formula	symmetry	system	method	remark	result	experimental value
hexagonal As2CCa3Ti	P-6m2, No. 187	-	MACE-MPA-0 (machine-learned potential)	-	volume per atom 22.9 Å3/atom	-
antifluorite lithium oxide	-	(001)-plane biaxial strain: +1.2%	DFT-PBE	-	computed E_g 4.87 eV	unstrained Li2O (Fm-3m): band gap 8.0 eV (single crystal)
rhombohedral AlGa2InSe6	R3, No. 146	-	DFT-PBEsol	-	D_calc 5.700 g/cm³; mean nearest-neighbour distance 2.543 angstrom; lattice parameter a 6.567 angstrom; unit cell dimension c 17.67 angstrom; ⟨d_NN⟩ (Se site, 4-fold coordination) 2.627 angstrom	-
rhombohedral AuF5Li4	R-3m, No. 166	-	PET-MAD-S 1.6 (machine-learned potential)	without LO-TO splitting	top zone-centre optical mode 593 cm⁻¹	-
La4SbP3	Pm-3m	-	PET-MAD-S 1.6 (machine-learned potential)	-	bulk elastic modulus 59 GPa	-
orthorhombic Al2BiLaO6	Imm2, No. 44	-	DFT (LDA)	doubtful	hole effective mass m_h* harmonically averaged over directions 1.563 m₀	-
trigonal MoS2Se2Sn	P3m1, No. 156	-	DFT-r2SCAN	-	electronic density of states near the Fermi level (within about 0.2 eV) 0.198 states/eV per atom	-
γ′-tetracobalt nitride	-	keeping the Mn4N lattice	HSEsol	-	computed E_g 0.00 eV	-